Computed values

Within RPBE//r2SCAN+rVV10, the removal of one surface atom as Ge(g) on Ge(110), with one H on each top Ge atom, after adsorbing 26.5 O per nm² (1.36 nm² cell) (remark: not checked against measurements; a rebuilt layer, which a real surface needn't reach; an upper bound) is found to have an energy cost of removal at the easiest site found, with any ligands abstracted from the surface of 4.54 eV.
The removal of one surface atom as IrBr(g) on initially clean Ir(100) after adsorption of 10.2 Br atoms per nm² (1.18 nm² cell) was studied in RPBE//r2SCAN+rVV10 (remark: not checked against measurements; an upper bound), where its energy cost of removal at the easiest site found, with any ligands abstracted from the surface equals 4.76 eV.
The removal of one surface atom as HfF4(g) on fluorinated monoclinic HfO2(001) with 7.6 bridging fluorine atoms per nm², after adsorbing 1.9 HF molecules per nm² (1.05 nm² cell) was studied in r2SCAN+rVV10 (remark: not checked against measurements; an upper bound; the starting surface has a lower form), where its energy cost of removal at the easiest site found, with any ligands abstracted from the surface equals 5.54 eV.
The removal of one surface atom as CF4(g) on initially bare 4H-SiC(11-20) after adsorption of 11.2 HF per nm² (1.07 nm² cell) was studied in RPBE//r2SCAN+rVV10 (remark: not checked against measurements; a rebuilt layer, which a real surface needn't reach; an upper bound), where its energy cost of removal at the easiest site found, with any ligands abstracted from the surface equals 9.24 eV.
The removal of one surface atom as GeF4(g) on fluorinated (110) face of rutile-phase GeO2 with, per square nanometer, 5.6 terminal and 5.6 bridging fluorine atoms and an additional 0.9 adsorbed HF (1.07 nm² cell) was studied in HSE06//r2SCAN+rVV10 (remark: not checked against measurements; an upper bound; sensitive to the slab's thickness), where its energy cost of removal at the easiest site found, with any ligands abstracted from the surface equals 2.16 eV.
Within rev-vdW-DF2//r2SCAN+rVV10, the removal of one surface atom as TiBr4(g) on anatase TiO2(001) with 10.9 HBr per nm² adsorbed on the clean surface (1.28 nm² cell) (remark: not checked against measurements; a lower structure may exist; a rebuilt layer, which a real surface needn't reach; an upper bound; the starting surface has a lower form) is found to have an energy cost of removal at the easiest site found, with any ligands abstracted from the surface of 0.95 eV.
The removal of one surface atom as GeH4(g) on Si0.5Ge0.5(100) p(2×2) buckled-dimer surface with 9.8 H atoms nm⁻² adsorbed on the initially clean surface (1.23 nm² cell) was studied in HSE06//r2SCAN+rVV10 (remark: not checked against measurements; a rebuilt layer, which a real surface needn't reach; an upper bound; one random arrangement of the alloy), where its energy cost of removal at the easiest site found, with any ligands abstracted from the surface equals 3.33 eV.
Within RPBE//r2SCAN+rVV10, the removal of one surface atom as AgH(g) on initially bare Ag(111), after adsorbing 27.8 H per nm² (0.86 nm² cell) (remark: not checked against measurements; a rebuilt layer, which a real surface needn't reach; an upper bound) is found to have an energy cost of removal at the easiest site found, with any ligands abstracted from the surface of 1.63 eV.
Within r2SCAN+rVV10, the removal of one surface atom as AuO(g) on initially clean Au(111) after adsorption of 13.7 O atoms per nm² (0.87 nm² cell) (remark: not checked against measurements; a rebuilt layer, which a real surface needn't reach; an upper bound) is found to have an energy cost of removal at the easiest site found, with any ligands abstracted from the surface of 5.24 eV.
The removal of one surface atom as NbCl(g) on initially clean NbN(100) with 1.3 nm⁻² of N replaced, each by 3 Cl (0.78 nm² cell) was studied in RPBE//r2SCAN+rVV10 (remark: not checked against measurements; an upper bound), where its energy cost of removal at the easiest site found, with any ligands abstracted from the surface equals 6.66 eV.
Within RPBE//r2SCAN+rVV10, the removal of one surface atom as CCl2(g) on diamond(100)-(2×1), with one H on each dimer atom, after adsorbing 2.0 HCl per nm² (1.01 nm² cell) (remark: not checked against measurements; a rebuilt layer, which a real surface needn't reach; an upper bound) is found to have an energy cost of removal at the easiest site found, with any ligands abstracted from the surface of 5.00 eV.
Within HSE06//r2SCAN+rVV10, the removal of one surface atom as GaH2(g) on H adsorbed on clean GaAs(110), coverage 17.7 nm⁻² (1.35 nm² cell) (remark: not checked against measurements; a rebuilt layer, which a real surface needn't reach; an upper bound) is found to have an energy cost of removal at the easiest site found, with any ligands abstracted from the surface of 3.91 eV.
Within HSE06//r2SCAN+rVV10, the removal of one surface atom as NH3(g) on H adsorbed on clean GaN(10-10), coverage 8.1 nm⁻² (0.99 nm² cell) (remark: not checked against measurements; an upper bound) is found to have an energy cost of removal at the easiest site found, with any ligands abstracted from the surface of 3.63 eV.
Within r2SCAN+rVV10, the removal of one surface atom as SiCl(g) on Cl-covered Si(111) at 7.8 Cl atoms/nm², starting from the clean (2×2) reconstruction with adatoms and rest atoms (1.53 nm² cell) (remark: not checked against measurements; a rebuilt layer, which a real surface needn't reach; an upper bound) is found to have an energy cost of removal at the easiest site found, with any ligands abstracted from the surface of 4.41 eV.
Within r2SCAN+rVV10, the removal of one surface atom as YF3(g) on fluorinated bixbyite Y2O3(111) (3.1 bridging F/nm²) after adsorption of 0.5 HF/nm² (1.94 nm² cell) (remark: not checked against measurements; an upper bound) is found to have an energy cost of removal at the easiest site found, with any ligands abstracted from the surface of 8.60 eV.
Within RPBE//r2SCAN+rVV10, the removal of one surface atom as NH3(g) on restructured amorphous Si3N4 surface with F and NH, at a HF coverage of 1.7 nm⁻² (1.16 nm² cell) (remark: not checked against measurements; a rebuilt layer, which a real surface needn't reach; an upper bound; one patch of a glass that a learned potential made) is found to have an energy cost of removal at the easiest site found, with any ligands abstracted from the surface of 2.64 eV.
The removal of one surface atom as AlF3(g) on initially bare α-Al2O3(0001), after adsorbing 2.9 HF per nm² (1.37 nm² cell) was studied in HSE06//r2SCAN+rVV10 (remark: not checked against measurements; an upper bound), where its energy cost of removal at the easiest site found, with any ligands abstracted from the surface equals 6.23 eV.
The removal of one surface atom as SnBr4(g) on pristine rutile SnO2(110) after substitution of 2 Br for each of 4.7 O/nm² (1.29 nm² cell) was studied in HSE06//r2SCAN+rVV10 (remark: not checked against measurements; an upper bound; sensitive to the slab's thickness), where its energy cost of removal at the easiest site found, with any ligands abstracted from the surface equals 0.26 eV.
Within rev-vdW-DF2//r2SCAN+rVV10, the removal of one surface atom as H2O(g) on hydroxylated tetragonal SrTiO3(001) surface with SrO termination in reconstructed form, carrying OH that bridge two Sr and lattice OH, after 6.6 HCl per nm² have adsorbed (1.21 nm² cell) (remark: not checked against measurements; a rebuilt layer, which a real surface needn't reach; an upper bound) is found to have an energy cost of removal at the easiest site found, with any ligands abstracted from the surface of 1.02 eV.